transition-state theory on HSE06-D3(BJ)//r2SCAN+rVV10 gives the reaction SiH3(nBu) → SiH2(nBu)* + H* (with one of the surface's OH pulled off it and onto the Si in the product's settled form, so that the unit has no bond to the surface; SiH3(nBu) = butylsilane) on a-HfO₂ slab with 6.7 surface OH per nm² (supercell area 1.19 nm², p_gas = 10 Pa) (remark: r2SCAN+rVV10 missed its lab check on sticking probabilities; one patch of a glass that a learned potential made; with estimated vibrations) a lg(k/s⁻¹) for the reaction starting from the adsorbed state, 250 °C of 1.8. r2SCAN+rVV10 gives the reaction N-H* + HfCp(NMe2)3 → N-Hf(C5H5)(NMe2)2* + HNMe2 (HfCp(NMe2)3 = (cyclopentadienyl)tris(dimethylamido)hafnium) on NH-functionalized TiN(111) with all sites of the next N plane taken by NH (surface cell area 0.93 nm²) (remark: not checked against measurements; the gaseous product is hardly bound there) a ΔE_rxn (separated reactants → adsorbed products) of 0.46 eV.